NiAs-type BaO (at 12 GPa) was studied in HSE, where its change in volume equals -11.68 %.
Within r²SCAN, CaMgNiGa2 (P4/mmm) (at 1.5 GPa) is found to have a change in volume of -2.142 %.
Within HSE, InAl5As3P3 (P3m1) (at 6 GPa) is found to have a change in volume of -6.391 %.
Within r²SCAN, Sc6WO12 (R-3) (at 4.5 GPa) is found to have a change in volume of -2.348 %.
Within HSE, NaCuCdS2 (P3m1) (at 6 GPa) is found to have a change in volume of -9.995 %.
Within r²SCAN, InGa2BSb4 (R3m) (at 4 GPa) is found to have a change in volume of -6.116 %.
Within GGA-PBEsol, Co4NiCu3 (R-3m) (at 5 GPa) is found to have a change in volume of -2.299 %.
AgIn8 (I4/mmm) (at 2 GPa) was studied in r²SCAN, where its change in volume equals -3.916 %.
SrAu2Ga2 (P4/nmm) (at 3 GPa) was studied in r²SCAN, where its change in volume equals -3.473 %.
LaFeCN (P4/nmm) (at 5 GPa) was studied in r²SCAN, where its change in volume equals -2.443 %.
IrAl8 (I4/mmm) (at 5 GPa) was studied in r²SCAN, where its change in volume equals -3.793 %.
Within r²SCAN, TaRu (P4/mmm) (at 4 GPa) is found to have a change in volume of -1.432 %.
Within HSE, Ni2In-type SrF2 (P63/mmc) (at 6 GPa) is found to have a change in volume of -7.910 %.
GaBi (I4/m) (at 1 GPa) was studied in r²SCAN, where its change in volume equals -2.045 %.
Sr3V2Se7 (I4/mmm) (at 4.5 GPa) was studied in GGA-PBEsol, where its change in volume equals -6.680 %.
Sn2Ge2SSe3 (I4/mmm) (at 4 GPa) was studied in r²SCAN, where its change in volume equals -5.803 %.